| Formula | Space group | System | Functional | Result |
|---|---|---|---|---|
| Ca$_{4}$Bi$_{2}$O$_{9}$ | P-3c1 | neutral bismuth vacancy, Bi-rich growth conditions | r²SCAN | ΔE$_{f}$ 8.0 eV |
| Na3In2(PO4)3 | C2/c | (010) surface, ending in half a plane of Na2O4 over Na, from the bulk band edges | r²SCAN | electron affinity χ 2.9 eV |